DFT results

When the (110) surface of YCoSi2 in Cmcm (no spin) is calculated with DFT-r2SCAN, the vacuum work function is 3.3 eV. We ran DFT-r2SCAN on Sc2Zr7N10 in P63/mmc and found that its mass density is 6.27 g/cc, its formation energy with respect to competing phases is 72 meV/atom, its cohesive energy (E<sub>coh</sub>) is 6.93 eV/atom and its DOS(E<sub>F</sub>) is 0.20 per eV per atom.